First-principles data

We ran r2SCAN+rVV10 on tetragonal CdMoO6Po (P-42_1m) and found that its ab-plane effective electron mass is 1.0 m_e and its electron effective mass along the c axis is 7.6 m_e. When orthorhombic HMnNiO$_3$ (Cmc2$_1$) is calculated with r2SCAN+U, the effective electron mass in the a direction is 0.87 m_e, the electron effective mass along b is 3.5 m_e and the electron effective mass along the c axis is 7.4 m_e. We ran DFT (r2SCAN) on orthorhombic O$_6$SrV$_2$ (C222) and found that its electron effective mass along b is 2.4 m_e, its effective electron mass in the a direction is 4.9 m_e and its electron effective mass along the c axis is 10 m_e. When huntite-type B$_4$Fe$_3$O$_{12}$Y (R32) is calculated with r2SCAN+U, the ab-plane effective electron mass is 30 m_e and the electron effective mass along the c axis is 27 m_e. We ran r2SCAN+rVV10 on hexagonal CsSSeY (P6$_3$mc) and found that its ab-plane effective electron mass is 0.49 m_e and its electron effective mass along the c axis is 0.56 m_e. We ran DFT (r2SCAN) on orthorhombic LaOS (Cmce) and found that its electron effective mass along the c axis is 0.49 m_e, its electron effective mass along b is 0.51 m_e and its effective electron mass in the a direction is 7.8 m_e. We ran r2SCAN+rVV10 on triclinic C$_6$H$_6$Cl$_2$CuN$_4$ (P-1) and found that its effective mass of electrons at an angle of 5° to the crystallographic c axis is 6.1 m_e and its conduction-band effective mass 13° off the ac-plane normal is 33 m_e. We ran DFT (r2SCAN) on rhombohedral IrNb$_3$O$_{24}$P$_6$ (R3) and found that its ab-plane effective electron mass is 7.4 m_e and its electron effective mass along the c axis is 6.4 m_e. When monoclinic K$_2$Li$_2$PaTe$_4$ (C2/m) is calculated with r2SCAN+rVV10, the electron effective mass along b is 2.8 m_e and the effective mass of electrons at an angle of 7° to the crystallographic c axis is 20 m_e. We ran r2SCAN+rVV10 on monoclinic C$_6$H$_6$ClNO$_2$ (P2$_1$/m) and found that its electron effective mass at 16° from [10−1] is 1.3 m_e, its electron effective mass along b is 2.0 m_e and its electron effective mass at 18° from [101] is 6.3 m_e. We ran r2SCAN+rVV10 on monoclinic HfK$_2$MgSe$_4$ (P2/m) and found that its electron effective mass along b is 0.22 m_e, its m$_e$* along [101] is 1.1 m_e and its electron effective mass at 8° from [10−1] is 28 m_e. When triclinic C$_{21}$H$_{15}$NO$_3$ (P-1) is calculated with r2SCAN+rVV10, the electron effective mass at 33° from the normal to the bc plane is 23 m_e and the electron effective mass at 17° from [111] is 49 m_e.